Compound, Space group, Case, Method, Result
InScZnS4, "Imma, #74", "(001) surface, terminated by a half layer of Zn, with Sc2S4 beneath, from the bulk band edges", r2SCAN, electron affinity 4.48 eV
Bi6TeO12, "R-3, #148", "(14-50) surface, terminated by 2 Bi (out of Bi6TeO4), with 2 O, 2 O, Bi4TeO4 (out of Bi6TeO4) and 2 O beneath", r2SCAN, E_surf 0.31 J/m²
RhBi3, Pnma, "(100) surface, ending in Bi over RhBi", r2SCAN+rVV10, displacement of surface bismuth atoms away from the middle of the slab 0.12 Å
Rh2S3O12, "R-3, #148", "neutral vacancy on the sulfur sublattice, S-rich", r2SCAN, formation energy 7.19 eV